Calculated properties

θ-MnN (space group I4/mmm, no. 139), (001)-plane biaxial strain: +2.4% by SCAN -> near-Fermi-level density of states (DOS, window half-width ≈ 0.4 eV) 0.296 states/eV per atom, largest local spin magnetic moment μ_spin 3.660 Bohr magnetons; vs experiment: unstrained MnN (θ, tetragonally distorted rocksalt, I4/mmm): ordered moment = 3.3 μB (for Mn, 298 K, neutron powder diffraction)
La8AgAuAl2 (space group I4/mmm) by revTPSS -> near-Fermi-level density of states (DOS, window half-width ≈ 0.4 eV) 1.034 states/eV per atom